Calculated properties

GGA-PBEsol predicts that greenockite (CdS) has a minimum optical phonon frequency ω_min at the Γ point (imaginary modes negative) of 44.15 cm^-1.